Li2In2S3Se [C2] was studied in PET-MAD-S 1.6 (machine-learned potential), where its bulk modulus equals 39 GPa. Within MACE-MPA-0 (machine-learned potential), YNiAl5 [P4/mmm] is found to have a bulk modulus of 99 GPa. Within PBEsol, ordered In0.25Ga0.75P0.75Sb0.25 [P3m1] is found to have a bulk modulus of 67 GPa. Ag2Ga2SeSTe2 [P1] was studied in SevenNet-0 (machine-learned potential), where its bulk modulus equals 42 GPa. ScZrNi2 [P4/mmm] was studied in HSE06, where its bulk modulus equals 118 GPa. CaAg5Ga [I-4m2] was studied in PET-OMAD-S (machine-learned potential), where its bulk modulus equals 81 GPa. CaGeTe2 [R-3m] was studied in PET-OMat-S (machine-learned potential), where its bulk modulus equals 42 GPa. Y5B [R-3m] was studied in PET-OMat-S (machine-learned potential), where its bulk modulus equals 33 GPa. Within BEEF-vdW, Ca4BiTe2Br [I4/mmm] is found to have a bulk modulus of 31 GPa. Within PBEsol, CdZn5S4Se2 [P3m1] is found to have a bulk modulus of 70 GPa. RbCsHgTe [F-43m] was studied in AM05, where its bulk modulus equals 15 GPa. Within PET-OMat-S (machine-learned potential), Ti4Pt3Cu [Pmmm] is found to have a bulk modulus of 170 GPa. Cs3Cu3As2 [R-3m] was studied in PET-OMat-S (machine-learned potential), where its bulk modulus equals 19 GPa. Within PET-OMAD-S (machine-learned potential), ordered CuGa0.5Al0.5O2 [Pmma] is found to have a bulk modulus of 170 GPa. NaHSe [P21/m] was studied in PBEsol, where its bulk modulus equals 20 GPa. W3Ir [Pm-3n] was studied in PET-OMAD-S (machine-learned potential), where its bulk modulus equals 319 GPa. Within PBEsol, BiAsTa2O8 [P-1] is found to have a bulk modulus of 77 GPa. Within PBEsol, ordered PbSi1.5Ge0.5C2 [I-4m2] is found to have a bulk modulus of 131 GPa. Y6CrIn2N3 [C2/m] was studied in PBEsol, where its bulk modulus equals 82 GPa. TaRuCu [I4mm] was studied in PBEsol, where its bulk modulus equals 234 GPa. LiSrSb [P4/nmm] was studied in PBEsol, where its bulk modulus equals 36 GPa. Zr2MoPt [Fm-3m] was studied in PBEsol, where its bulk modulus equals 182 GPa. NbCoSi [F-43m] was studied in LDA, where its bulk modulus equals 220 GPa. MgAlPSe [R3m] was studied in PBEsol, where its bulk modulus equals 65 GPa.